First-principles data

PBEsol+D3(BJ) run on Hg2 Mg1 O4 Zn1 (Cm, #8) finished: formation energy = -1.16 eV/atom
HSE06 run on ScAg2Sb (P4/mmm) (remark: doubtful: it includes the strain energy of another functional's geometry) finished: formation energy = -0.43 eV/atom
RPA@r2SCAN run on Cu2 Ni1 O2 (P-3m1, #164) finished: formation energy = -0.55 eV/atom
optB88-vdW run on Au5 La1 (P6/mmm, #191) finished: formation energy = -0.43 eV/atom
PET-OMat-S (machine-learned potential) run on Ge1 N4 Si1 Zn2 (I-42m, #121) finished: formation energy = -0.48 eV/atom
SevenNet-l3i5 (machine-learned potential) run on As1 Ba4 Sb1 (Cmcm, #63) finished: formation energy = -0.88 eV/atom
HSE06 run on Hf3 N4 Se2 Zr1 (Cm, #8) finished: formation energy = -1.78 eV/atom
PBEsol run on Cd3 Pd3 Zn2 (Immm, #71) finished: formation energy = -0.35 eV/atom
HSE06 run on Al1 Cu4 Sc1 Si1 Ti1 (P4/mmm, #123) (remark: doubtful: it includes the strain energy of another functional's geometry) finished: formation energy = -0.32 eV/atom
WC run on Cd1 Mg1 S4 Zn2 (I-42m, #121) (remark: doubtful: it includes the strain energy of another functional's geometry) finished: formation energy = -0.91 eV/atom
r2SCAN+D3(BJ) run on S8 Sn1 Zr3 (C2/m, #12) finished: formation energy = -1.53 eV/atom
SCAN+rVV10 run on Ag1 Ca2 Pt3 (R-3m, #166) finished: formation energy = -0.89 eV/atom
LDA run on Ga2 Mg1 N4 Sn1 (I-42m, #121) (remark: doubtful: it includes the strain energy of another functional's geometry) finished: formation energy = -0.64 eV/atom
OFR2 run on Ag1 S2 Y1 (I4₁/amd, #141) finished: formation energy = -1.45 eV/atom
LDA run on Ge1 Li2 S4 Sr1 (I-42m, #121) finished: formation energy = -1.38 eV/atom
rVV10 run on Br3 Cl1 H3 I2 La3 (Cm, #8) finished: formation energy = -1.78 eV/atom
r2SCAN run on Cd4 S3 Se1 (Pmm2, #25) finished: formation energy = -0.81 eV/atom
HSE06 run on Al2 Ga3 N4 P1 (Imm2, #44) finished: formation energy = -0.70 eV/atom
vdW-DF-cx run on CaAlSi (I41md) finished: formation energy = -0.42 eV/atom
rVV10 run on Mo1 S5 Te1 W2 (Cm, #8) finished: formation energy = -0.76 eV/atom
PBEsol run on In1 S4 Sb1 Zn1 (Imma, #74) finished: formation energy = -0.49 eV/atom
r2SCAN run on Ge7 Sn1 (Pmm2, #25) finished: formation energy = 0.03 eV/atom
r2SCAN run on Ge3Pb3C2 (Cm) finished: formation energy = 0.69 eV/atom
r2SCAN run on Cu2FeI4 (I-42m) finished: formation energy = -0.39 eV/atom